We ran r²SCAN on SnTi2N (P6_3/mmc) and found that its lattice parameter a is 3.157 Å, its unit cell dimension c is 13.41 Å, its ρ_calc is 6.558 g/cm³, its mean nearest-neighbour (NN) spacing is 2.312 Å and its minimum nearest-neighbour distance is 2.104 Å.
We ran HSE on ordered Sn0.2Si0.8C (P3m1) and found that its theoretical largest gap near E_F is 1.795 eV and its theoretical E_gap (HOMO-LUMO) is 1.795 eV.
When a neutral H interstitial in TiMo5Pt2 (P-4m2) (32-atom cell) is calculated with r2SCAN+D3(BJ)+SOC, the electronic density of states near the Fermi level (within about 0.4 eV) is 0.920 states/eV per atom.
When lead replacing niobium in NbTa2N3 (P-6) (1 out of 6) is calculated with LAK, the electronic density of states near the Fermi level (within about 0.4 eV) is 0.163 states/eV per atom.
We ran HSE on a (0 1 0)-oriented surface of AuScBaSe3 (P2_1/m) (6.1 Å thin film) and found that its theoretical E_g is 1.84 eV.
When a (10-10) thin film of AlInPt4Y2 (slab thickness of about 8 Å) is calculated with MS0, the theoretical E_g is 0.00 eV.
We ran HSE on Pb2GeO4 (Fddd) and found that its hole effective mass (harmonic mean over directions) is 0.944 m₀ and its highest Γ-point phonon frequency of the simulation cell is 747.8 cm⁻¹.
When a two-dimensional structure of Pt2VS4Te2 (C2/m) (1 layer thick) is calculated with DFT-LDA (remark: doubtful: it includes the strain energy of another functional's geometry), the E_form is -0.39 eV per atom.